First-principles data

An O atom (bonded to 2 In, 1 Ga and 1 Zn; 3.71 Å from the defect) at interstitial H (charge -1; as H on metal; nearest metals In at 1.9 Å, Zn at 1.9 Å, Zn at 2.5 Å, In at 3.2 Å and In at 3.3 Å) in non-crystalline InGaZnO4 formed by cooling at 3 kelvin per picosecond was studied in DFT-r2SCAN (remark: not checked against measurements; a learned potential made the glass; usually not the lowest form at this charge; includes a lasting rearrangement of the glass; without the cell's charged background, about 0.2 eV higher per unit of positive charge; with the core hole its sign may differ), where its O 1s binding energy shift without final-state effects, relative to the O average in the defect-free film equals 0.10 eV and its initial-state O 1s core-level binding energy shift relative to the same atom in the defect-free structure equals 0.10 eV.